Simulation summary

Compound & Symmetry & System & experiment & Method & Remark & Result \\
\hline
Si(100)(2×1) with two F atoms per dimer (one on each Si) & - & etch step (*Si)2CF2 + F2(g) → (*Si)CF3 + *SiF (F2 breaking the C-Si back bond; once the site has reacted with 1 F2; C in place of the reacting Si atom), in-plane cell area of 1.18 nm² & - & r2SCAN+rVV10 & - & ZPE correction to ΔE$_{rxn}$ (product relative to separated reactants) 0.12 eV \\
vitreous InGaZnO$_4$ & - & reaction In-O + H2O → In-OH + H-O of one molecule with one In-O bond, at one 2.19 Å bond picked as typical, with the attacked In bonded to 6 O, and the leaving O to 4 In at angles of 108°, 112° and 139° to the bond, with the molecule beside it, before it reacts & - & r2SCAN+rVV10 & a learned potential made the glass; other bonds change too & partial charge of the attacked indium from Bader analysis 1.97 e; net Bader charge on the departing O -1.26 e; Bader charge q of the O from the incoming molecule -1.35 e; Bader charge of the transferred hydrogen 0.65 e \\
amorphous indium gallium zinc oxide with an atomic ratio of In:Ga:Zn = 2:1:2 & - & In atom (bonded to 6 O; 3.74 Å from the defect) at an O vacancy (charge 0; the missing O was bonded to 2 In and 2 Zn; nearest metals In at 2.0 Å, In at 2.2 Å, Zn at 2.6 Å, Zn at 3.1 Å and In at 3.7 Å) & - & LAK on r2SCAN geometries & such values missed their lab check, which had only other elements; a learned potential made the glass; it may ionize in a larger cell; the sign means little, as η is near 1 & ¹¹⁵In NMR quadrupolar coupling parameter C_Q -331 MHz \\
bare W(110) surface & - & reaction Hf(MeCp)2Me(OMe) → Hf(MeCp)2(OMe)* + Me* (Hf(MeCp)2Me(OMe) = methoxo(methyl)bis(methylcyclopentadienyl)hafnium) at a full inhibitor layer of pyridine (bound by pyridine → C5H4N* + ½ H2; 4.7 per nm²), in-plane cell area 1.48 nm², pressure of the gas 10 Pa & - & transition-state theory on r2SCAN+rVV10 & not checked against measurements; from a constrained structure, not a true saddle; the final products' energy is unknown; with estimated vibrations & log10 of the site-normalized net reaction rate in s⁻¹ at 150 °C, with competing channels neglected -52.8; log10 of the site-normalized net reaction rate in s⁻¹ at 250 °C, with competing channels neglected -43.7; log10 of the site-normalized net reaction rate in s⁻¹ at 350 °C, with competing channels neglected -37.5 \\
reaction Ru(EtCp)2* → Ru(EtCp)* + (EtCp)* on Ru(10-15) precovered with 1.2 (EtCp) per nm² & - & A = 1.69 nm² & - & harmonic transition-state theory on optB88-vdW//rev-vdW-DF2 & the same calculation in rev-vdW-DF2 missed its lab check on clean surfaces' barriers; may be too fast, as any rise to the separated fragments isn't counted & log10 of the reactive uptake coefficient at 300 °C, excluding site blocking by the layer 0.0 \\
the gas-phase dissociation HfCl3(StBu) → HfCl3 + StBu & - & - & - & PBE0-D3(BJ)//ωB97X-D3(BJ) & not checked against measurements & BDE(0 K) 3.93 eV \\
interstitial Cu in a-SiOₓ with stoichiometry parameter x = 1.75 & - & total charge -1, E$_F$ halfway between the band edges, sample mean over cells with the metal at each cell's lowest-energy site & - & HSE06 on r2SCAN geometries & not checked against measurements; the glass is a bond-switching model & E$_{sol}$ (ref. free Cu atom) 0.84 eV \\
bare TiN(100) & - & C atom (bonded to 3 H and Si; one of 2 alike) of intact adsorbed SiMe2(NMe2)2, coverage 0.86 per nm² & - & RPBE ΔSCF on r2SCAN+rVV10 geometries & its lab check passed, but had no case like this; the hole is probably overscreened in this small cell & carbon 1s electron binding energy below the Fermi level after calibration against a single experimental peak 285.80 eV \\
hydroxylated ($\bar{1}$11)-oriented monoclinic HfO$_2$ surface with 2.3 × 10¹⁴ terminal and 2.3 × 10¹⁴ bridging OH per cm² & - & band of the bend of OH bonded to two Hf (the lower in wavenumber of 2 such; 2 modes per cell) at the reacting site before the step O-H* + Hf(OMe)4 → O-Hf(OMe)3* + MeOH, simulation cell of 1.3 nm² & - & rev-vdW-DF2 & not checked against measurements & IR band intensity per simulation cell (electric field along the surface normal) 49 km/mol \\
Ni$_{2}$Al$_{3}$ & #164 & Cl-for-Al substitution, Al 1a site & - & RPBE & not checked against measurements & relative formation energy of Cl (most stable site = 0) under extreme Ni-rich conditions, at which a native defect forms at no energy cost 0.69 eV; relative formation energy of Cl (most stable site = 0) under extreme Al-rich conditions, at which a native defect forms at no energy cost 2.18 eV; relative formation energy of Cl (most stable site = 0) at chemical potentials midway between the two limits 1.43 eV \\
amorphous In-Ga oxide (In:Ga = 3:1) & - & In atom (bonded to 6 O; 2.64 Å from the defect) at interstitial H (charge -1; as a hydroxyl; nearest metals In at 2.6 Å, In at 2.6 Å, In at 3.2 Å, Ga at 3.2 Å and In at 3.3 Å) & - & DFT-r2SCAN & not checked against measurements; a learned potential made the glass; it may ionize in a larger cell; metals trap two of the electrons, and in HSE06 such forms are almost never as stable as charge +1; without the cell's charged background, about 0.2 eV higher per unit of positive charge; with the core hole its sign may differ & initial-state contribution to the In 1s binding energy shift from the average over In atoms in the defect-free film -0.53 eV; In 1s BE shift (initial state only, same atom, defective minus pristine) -0.32 eV \\
the reaction Ti(N(CH3)2)Cl2* → Ti(N(CH3)2)Cl* + Cl* on Al-terminated γ-TiAl(110) & - & - & - & rev-vdW-DF2 & this method puts whole depositions too far uphill & reaction energy at infinite separation of the adsorbed species 0.44 eV \\
F-43m phase of InAs with Al-for-In substitution at 6.25% of the In positions (doping level 1.1×10²¹ cm⁻³) & - & without spin-orbit coupling, r2SCAN+rVV10 cell size and shape kept as before doping, periodically spaced neutral dopants & - & TASK on r2SCAN geometries & not checked against measurements & dopant scattering strength for electrons 1.19 eV from the band edge at scattering vector 1.03 Å⁻¹, as rms matrix element times cell volume 32 eV Å³ \\
initially clean Al(110) after adsorption of 8.9 Cl atoms per nm² & - & cell area 0.90 nm² & - & r2SCAN+rVV10 & a rebuilt layer, which a real surface needn't reach; from a provisional projection & ICOHP(Cl-Al), mean for added Cl bonded to 1 Al -7.20 eV; average Cl–Al ICOBI of added Cl atoms coordinated to 1 Al 0.91 \\
amorphous SiBCN (hydrogen content 8 at.%, cell composition Si$_{28}$B$_{24}$N$_{54}$C$_8$H$_{10}$) & - & reaction B-N + H2 → B-H + H-N of one molecule with one B-N bond, for one 1.55 Å B–N bond chosen for a low-energy transition state, attacked B bonded to 3 N, leaving N bonded to 2 B and 1 Si at 105° and 118° to that bond & - & r2SCAN+rVV10 & the glass is a bond-switching model; this glass's gap and easiest reactions may be those of defects & ΔZPE of the pre-reaction complex (vs. free molecule + bare glass) 0.05 eV; zero-point energy correction to the transition-state energy relative to the free gas and the empty glass 0.12 eV; zero-point energy correction to the reaction energy (relative to the free gas and the empty glass) 0.33 eV \\
Ta & Im$\bar{3}$m & - & a = 3.3 Å (bcc, 298 K) & DFT-r2SCAN & - & cell parameter a 3.305 Å \\
the gas-phase protolysis Rh(C2H4)2Cp + CH3OH → Rh(C2H4)2(CH3O) + CpH & - & - & - & r2SCAN-D4//ωB97X-D3(BJ) & the same calculation in ωB97M-V missed its lab check on activation energies; the saddle lies below the separated products & activation enthalpy at 298 K relative to the separated reactants on the singlet surface 97.0 kJ/mol \\
added Al atom in a-ZrSiO$_4$ & - & total charge +3, E$_F$ halfway between the band edges, sample mean over cells with the metal at each cell's lowest-energy site & - & DD-PBE0 on r2SCAN geometries & not checked against measurements; a learned potential made the glass & E$_{sol}$ (ref. free Al atom) -8.22 eV \\
solid Ti(C5H5)(NMe2)2Cl & - & molecular solid, space group: P21/c, formula units per primitive cell: 4 & - & r2SCAN-D4//rev-vdW-DF2 & the same calculation in rev-vdW-DF2 missed its lab check on differences between like compounds & static sublimation energy without vibrational contributions 88.4 kJ/mol; ΔH$_{subl}$ at T = 298 K 83.5 kJ/mol; change in D4 dispersion energy on sublimation (static, gas minus crystal) 50.9 kJ/mol \\
Ir(acac)3(s) & - & molecular crystal, space group P21/c, Z = 4 in the primitive cell, hypothetical structure based on the Cr analogue & - & PBE0-D4//rev-vdW-DF2 & the same calculation in rev-vdW-DF2 missed its lab check on differences between like compounds & static sublimation energy without vibrational contributions 135.5 kJ/mol; ΔH$_{subl}$ at T = 298 K 128.6 kJ/mol; change in D4 dispersion energy on sublimation (static, gas minus crystal) 142.3 kJ/mol \\
formerly bare MgO(100) after exchanging 8.5 O per nm² for F at 2 F per O & - & cell area 1.41 nm² & - & r2SCAN+rVV10 & a rebuilt layer, which a real surface needn't reach & initial mean Bader charge on lifted surface Mg with 4 bonds to added F 1.74 e; mean Bader charge on the modified surface, lifted Mg bonded to 4 added F 1.79 e \\
wurtzite AlN & P6$_3$mc & H–Li complex (H$_{i}$–Li$_{Al}$), lowest formation energy configuration for each q & - & DFT-r2SCAN & the spin is unsure; not checked against measurements & ΔV$_{rel}$ (q = +1, E$_F$ = E$_V$) 6.6 Å³; relaxation volume (charge state +1, electron reservoir at the CBM) 13.3 Å³; dE_f/dε_∥ ((001) biaxial strain, tension positive, charge state +1, E$_F$ = E$_{VBM}$) -3 meV/%; dE_f/dε for uniaxial stress ∥ [100] (ε > 0 in tension, q = +1, E$_F$ = E$_{VBM}$, min. over orientations) -7 meV/%; max. dE_f/dε over orientations (uniaxial stress ∥ [100], tensile ε > 0, q = +1, E$_F$ = E$_{VBM}$) 2 meV/% \\
(113) twin boundary of NiSi with the MnP structure & - & - & - & DFT-r2SCAN & - & shortest Ni–Ni interatomic distance 2.47 Å; closest Ni-Si approach 2.24 Å; shortest Si–Si interatomic distance 2.52 Å \\
amorphous Si$_3$N$_4$ surface with 4.3 NH$_2$ nm⁻² and 4.3 NH nm⁻² & - & reaction N-H* + Ru(cymene)(chd) → N-Ru(cymene)(chd·H)* (Ru(cymene)(chd) = (1,3-cyclohexadiene)(p-cymene)ruthenium) at a full inhibitor layer of acetic acid (bound by AcOH + NH2* → C2H3O2* + NH3; 4.3 per nm²), less one molecule per cell,, in-plane cell area 1.16 nm², pressure of the gas 10 Pa & - & transition-state theory on optB88-vdW//r2SCAN+rVV10 & not checked against measurements; a spectator ligand has slipped on or left its metal; an unconfirmed saddle; its edge-sharing tetrahedra may be unusually reactive; one patch of a glass that a learned potential made; the product can fall back, so it assumes a further step that takes 1 s; the slab has a lower form; with estimated vibrations & log10 of the site-normalized net reaction rate in s⁻¹ at 150 °C, with competing channels neglected -14.5; log10 of the site-normalized net reaction rate in s⁻¹ at 250 °C, with competing channels neglected -14.5; log10 of the site-normalized net reaction rate in s⁻¹ at 350 °C, with competing channels neglected -14.5 \\
gaseous InMe2(GeH3) & - & name: (germyl)dimethylindium & - & ωB97M-V//ωB97X-D3(BJ) & not checked against measurements & ionisation energy (vertical) 8.79 eV; AIE 7.88 eV; EA (vertical) 0.06 eV; adiabatic EA 0.71 eV; anion vertical electron detachment energy (VEDE) 1.46 eV \\
the gas-phase reaction W(NtBu)2(NMe2)2 → W(NtBu)2(NMe2) + NMe2 & - & - & - & a collision-limit estimate on ωB97M-V//PBE0-D3(BJ) & not checked against measurements & upper bound on log10(k∞/s⁻¹) at 200 °C -17.7; upper bound on log10(k∞/s⁻¹) at 300 °C -11.1; upper bound on log10(k∞/s⁻¹) at 400 °C -6.4 \\
OH-terminated amorphous Al$_2$O$_3$ (7.2 OH nm⁻²) & - & reaction O-H* + MoO2Cl2 → O-MoO2Cl* + HCl at a full inhibitor layer of pyridine (bound by pyridine → pyridine*; 0.9 per nm²), supercell area of 1.11 nm² & - & HSE06-D3(BJ)//r2SCAN+rVV10 & not checked against measurements; one patch of a glass that a learned potential made; the slab has a lower form & transition-state energy relative to the separated reactants -1.06 eV; activation energy E$_a$ referenced to the adsorbed state 0.85 eV; E(separated products) − E(separated reactants) -1.24 eV \\
gas-phase reaction CH3C(O)CHCO → CH3C(CH)O + CO & - & - & - & ωB97M(2)//PBE0-D3(BJ) & not checked against measurements; a ground state's spin is unsure & ΔH$_r$(T = 298 K) 317.2 kJ/mol \\
reaction 5/6 NbSi2(s) + Nb(CH3)3Cl2(g) → 11/6 NbC(s) + 7/6 SiC(s) + 1/2 SiCl4(g) + 9/2 H2(g) & - & - & - & rev-vdW-DF2 & this method missed its lab check, putting depositions too far uphill & E$_{elec}$(products) − E$_{elec}$(reactants) -1.34 eV; reaction Gibbs energy at 200 °C with all gaseous species at partial pressures of 1 bar -3.97 eV; reaction Gibbs energy at 300 °C with all gaseous species at partial pressures of 1 bar -4.34 eV; reaction Gibbs energy at 400 °C with all gaseous species at partial pressures of 1 bar -4.73 eV \\
the aqueous half-reaction [MoO2Cl2(OH)(H2O)]⁻ + e⁻ ⇌ [MoO2Cl2(OH)]²⁻ + H2O & - & - & - & PBE0-D3(BJ)/SMD//B3LYP-D4 with 12 explicit outer waters & the method's mean absolute error on like measurements is 0.19 V & standard electrode potential relative to the standard hydrogen electrode (SHE) 0.01 V \\
amorphous SiO2 with 4.1 OH per nm² & - & bis(tert-butylimido)bis(dimethylamido)molybdenum adsorbed on a full inhibitor layer of butylphosphonic acid (bound by BuPO3H2 + OH* → PC4H10O3* + H2O; 3.4 per nm²), 1.45 nm² cell, gas at 10 Pa & - & transition-state theory on rev-vdW-DF2//r2SCAN+rVV10 & not checked against measurements; one patch of a glass that a learned potential made; the slab has a lower form; with estimated vibrations & lg θ$_{eq}$ for molecular adsorption at 250 °C, with no reactions considered -8.3 \\
gaseous CH2NHMe & - & name: methylaminomethyl radical & - & binary-encounter-Bethe (BEB) theory on Hartree-Fock orbitals with an ωB97M-V threshold & not checked against measurements & total electron impact ionisation cross-section at 8 eV 0.215 Å²; total electron impact ionisation cross-section at 10 eV 0.506 Å²; total electron impact ionisation cross-section at 12 eV 0.817 Å²; total electron impact ionisation cross-section at 15 eV 1.38 Å²; total electron impact ionisation cross-section at 20 eV 2.90 Å²; total electron impact ionisation cross-section at 30 eV 5.38 Å² \\